{"compound": "BaAl(BO3)F2", "space_group": "P-62c", "method": "G₀W₀@r2SCAN", "calculated difference between the direct and fundamental G0W0 band gaps without excitonic effects [eV]": 0.07}
{"compound": "zinc-blende boron nitride", "method": "G₀W₀@r2SCAN", "calculated difference between the direct and fundamental G0W0 band gaps without excitonic effects [eV]": 5.02}
{"compound": "Ba3In4O9", "space_group": "R32, rhombohedral", "method": "G₀W₀@r2SCAN", "calculated difference between the direct and fundamental G0W0 band gaps without excitonic effects [eV]": 0.02}
{"compound": "Mg2Si", "space_group": "Fm-3m", "method": "G₀W₀@r2SCAN", "calculated difference between the direct and fundamental G0W0 band gaps without excitonic effects [eV]": 1.90}
{"compound": "BaCs4I6", "space_group": "R-3c, rhombohedral", "method": "G₀W₀@r2SCAN", "calculated difference between the direct and fundamental G0W0 band gaps without excitonic effects [eV]": 0.00}
{"compound": "CaGeO3 perovskite", "space_group": "Pnma", "method": "G₀W₀@r2SCAN", "calculated difference between the direct and fundamental G0W0 band gaps without excitonic effects [eV]": 0.06}
{"compound": "In2O9Sc4", "space_group": "P-3c1, trigonal", "method": "G₀W₀@r2SCAN", "calculated difference between the direct and fundamental G0W0 band gaps without excitonic effects [eV]": 0.00}
{"compound": "ordered AgIn0.5Ga0.5Te2", "space_group": "I-4, tetragonal", "method": "G₀W₀@r2SCAN", "calculated difference between the direct and fundamental G0W0 band gaps without excitonic effects [eV]": 0.00}
{"compound": "HfV2O7", "space_group": "Pa-3", "method": "G₀W₀@r2SCAN", "calculated difference between the direct and fundamental G0W0 band gaps without excitonic effects [eV]": 0.02}
{"compound": "Bi2O6Te", "space_group": "Cmce, orthorhombic", "method": "G₀W₀@r2SCAN", "calculated difference between the direct and fundamental G0W0 band gaps without excitonic effects [eV]": 0.03}
{"compound": "La2O4Zn", "space_group": "Cmce, orthorhombic", "method": "G₀W₀@r2SCAN", "calculated difference between the direct and fundamental G0W0 band gaps without excitonic effects [eV]": 0.00}
{"compound": "GeO6Te2", "space_group": "P21/c, monoclinic", "method": "G₀W₀@r2SCAN", "calculated difference between the direct and fundamental G0W0 band gaps without excitonic effects [eV]": 0.05}